Simulation summary

When the (100) surface of PtAu3 [I4/mmm] (4.1 Å film) is calculated with DFT (r2SCAN), the surface energy γ is 1.33 J/m^2.

When a free-standing 2D crystal of VSn₄Se₁₀ [C2/m] (1-layer) is calculated with r2SCAN+D3(BJ), the magnetic moment is 0.07 μB/atom.

We ran AM05 on a W atom occupying a Sc lattice site in ScZr₂Fe [Pnma] (25% W doping) and found that its density of states N(E) averaged over approximately E_F ± 0.4 eV is 1.142 states/eV per atom.

We ran hybrid DFT (HSE06) on an Al atom occupying a Zn lattice site (site 2 of 3) in CaSc₂Zn₉ [C2/m] (on 1 of 27 sublattice sites) and found that its density of states N(E) averaged over approximately E_F ± 0.4 eV is 0.420 states/eV per atom.

We ran hybrid DFT (HSE06) on a Sb atom occupying a Si lattice site (next to 5 Si, 4 V and 1 W) in VW₂MoSi₈ [P4/mmm] (on 1 of 32 sublattice sites) and found that its ΔE_sub is 1.68 eV.

We ran DFT (PBEsol) on Sc₂SnSe [R3̄m] and found that its density of states N(E) averaged over approximately E_F ± 0.4 eV is 0.667 states/eV per atom.

In experiments on undoped CuInS2 (chalcopyrite, I-42d), the band gap is 1.53 eV. When a Cr atom occupying an In lattice site in chalcopyrite copper indium sulfide (on 1 of 8 sublattice sites) is calculated with hybrid DFT (HSE06), the theoretical width of the largest electronic gap close to E_F is 0.577 eV, the theoretical energy gap between occupied and unoccupied states is 0.000 eV, the total spin moment m_s of the cell is 3 μB and the maximum site-projected spin moment is 3.265 μB.

We ran OFR2 on ScPt₅Si [P4/mmm] and found that its density of states N(E) averaged over approximately E_F ± 0.4 eV is 0.359 states/eV per atom.

We ran DFT (r2SCAN) on a Cd atom occupying an Al lattice site (12-fold site) in CoAg₂Al₂ [I4mm] (on 1 of 10 sublattice sites) and found that its unit-cell parameter a is 3.011 angstrom, its unit cell dimension c is 16.58 angstrom, its average of the 12 shortest interatomic distances from the doping site is 2.897 angstrom and its volumetric strain based on volume per atom is 1.386 %.

We ran DFT (r2SCAN) on Zr substituting for Ti in Ti2Ni2Ag [P4/mbm] (1 in 12) and found that its ΔE_sub is -0.02 eV.

We ran DFT (PBEsol) on a neutral As monovacancy (site 1 of 5) in Ga₆As₅Sb [P3m1] (36-atom host supercell, chemical potentials taken from the elemental phases) (remark: doubtful) and found that its formation enthalpy is 2.32 eV.

When neutral interstitial Cd in Mg₂Cd₂Se₃Te [Cm] (calculated in a cell of 32 atoms) is calculated with hybrid DFT (HSE06), the maximum displacement of a host atom from its unrelaxed position is 0.336 angstrom.

We ran SOGGA11 on IrSn [P-3m1] and found that its density of states N(E) averaged over approximately E_F ± 0.4 eV is 0.415 states/eV per atom.

We ran r2SCAN+D3(BJ) on a free-standing 2D crystal of PdSe₆I₂ [P1̄] (1-layer) and found that its cleavage energy E_cl is 0.35 J/m^2.

We ran r2SCAN+rVV10 on SnSbAs₂ [R3m] and found that its unit-cell parameter a is 3.946 angstrom and its unit cell dimension c is 22.87 angstrom.

We ran hybrid DFT (HSE06) on a Cl atom occupying an O lattice site in a sheet of NiO₂ (nickel dioxide) (on 1 of 24 sublattice sites) (remark: doubtful) and found that its ionization energy is 8.20 eV.

When Cd₃SeTe₂ [Cc] is calculated with hybrid DFT (HSE06), the mean atomic volume is 33.1 Å3/atom.

We ran OFR2 on Mg₂InN [P6₃/mmc] (remark: doubtful: it includes the strain energy of another functional's geometry) and found that its formation energy from the elements is -0.54 eV atom⁻¹.

We ran DFT (r2SCAN) on CdAlSbSe [R3m] and found that its theoretical width of the largest electronic gap close to E_F is 0.903 eV and its theoretical energy gap between occupied and unoccupied states is 0.903 eV.

We ran hybrid DFT (HSE06) on the (010) surface of Tl5BiTe4 [C2/m] (9.0 Å film) and found that its theoretical lowest direct band-gap energy E_dir is 1.221 eV.

We ran GW (G₀W₀@HSE06) on In₂Al₂PAs₃ [P3m1] and found that its theoretical width of the largest electronic gap close to E_F is 1.430 eV and its theoretical energy gap between occupied and unoccupied states is 1.430 eV.

When CsScGeBr₆(112̄0) [P312] (slab thickness = 7.0 Å) is calculated with DFT (r2SCAN), the electron affinity is 3.49 eV.

When the (101) surface of Ti4Pt5Zn [P4/mmm] (11.1 Å film) is calculated with r2SCAN+SOC (remark: doubtful: it includes the strain energy of another functional's geometry), the surface energy γ is 2.25 J/m^2.

We ran DFT (PBEsol) on Ta₅Pt [Cmmm] and found that its bulk modulus K is 229 GPa.

Experimentally, ZnO (P63mc) has an electron affinity of 4.3 eV (n-type). We ran optB88-vdW on the (100) surface of ZnO [Pbca] (8.2 Å film) and found that its electron affinity is 4.20 eV.

We ran DFT (r2SCAN) on Sn3PbHgSe5 [Cm] (remark: doubtful: the cell and its end members may not have kept one structure) and found that its Sn₄HgSe₅–Pb₄HgSe₅ mixing energy (C2/m endmembers as reference) is -2.074 meV per atom.

We ran hybrid DFT (HSE06) on Ir₄CuAl₅(110) [P4/mmm] (slab thickness = 6.3 Å) (remark: doubtful: it includes the strain energy of another functional's geometry) and found that its surface energy γ is 2.06 J/m^2.

When a neutral Sn vacancy in Ni2ZrSnO6 [R3] (40-atom cell) is calculated with PBEsol+DMFT (remark: not the ground state), the maximum PM-phase persistent d-shell moment is 1.849 μB and the largest equal-time local magnetic moment of any d shell is 1.895 μB.

When the (11-20) surface of NaLuPo2 [R-3m] (8.8 Å film) is calculated with hybrid DFT (HSE06), the ⟨d_NN⟩ is 3.054 angstrom, the distance between the top and bottom atomic planes of the slab is 7.287 angstrom and the smallest interatomic separation is 2.974 angstrom.

When Ni substituting for Al in β-Al2TiO5 [Cmcm] (1 in 12) is calculated with BEEF-vdW, the total spin moment m_s of the cell is 0.999 μB and the maximum site-projected spin moment is 0.760 μB.

When a Ta atom occupying a Nb lattice site in NbMo₅ [C2/m] (on 1 of 6 sublattice sites) is calculated with hybrid DFT (HSE06), the density of states N(E) averaged over approximately E_F ± 0.4 eV is 0.441 states/eV per atom.

When a (100) film of Ba3Pd7In2 (about 14 Å thick (on the ordered crystal's own axes), with Mg for the outermost In) is calculated with DFT (PBEsol) (remark: doubtful: a label or description may not fit the structure that was computed), the density of states N(E) averaged over approximately E_F ± 0.2 eV is 0.431 states/eV per atom.